Ca3Ir2Si4 (#12) by r²SCAN → formation energy -0.77 eV/atom
Cu6Zn3Ga (#11) by r²SCAN → formation energy -0.09 eV/atom